Computed values

1. delafossite copper indium oxide [R-3m, no. 166], +1.5% equibiaxial strain in (11-20): HSEsol computed band gap E_g 1.5 eV
2. PtS4Sn [P2/m, no. 10]: HSE06 computed band gap E_g 1.3 eV
3. Br3Cs2Na [P-3m1, no. 164]: HSE06@PBE computed band gap E_g 5.2 eV
4. Mg14SiBi [Amm2]: rSCAN computed band gap E_g 0.0 eV
5. ordered Hf0.25Ti0.75O2 [Immm, no. 71]: HSE06 computed band gap E_g 3.5 eV
6. Ge2Se3Te3Zn2 [Cm, no. 8]: RPBE+D3 computed band gap E_g 0.0 eV
7. ordered Cd0.75Zn0.25Te [Cmmm, no. 65]: PBE computed band gap E_g 0.0 eV
8. Al3AsSb2 [P3m1, no. 156], -2% equibiaxial strain in (10-10): PBE0@PBE computed band gap E_g 1.6 eV
9. C2HfSi [P3m1, no. 156]: SCAN computed band gap E_g 1.5 eV
10. ordered Ge0.5Si0.5O2 [P21, no. 4]: HSE06@PBE computed band gap E_g 5.9 eV
11. ordered Sc0.5Al0.5N [P3m1, no. 156]: PBE0 computed band gap E_g 5.4 eV
12. Si2CO6 [C2]: HSE06@PBE computed band gap E_g 8.4 eV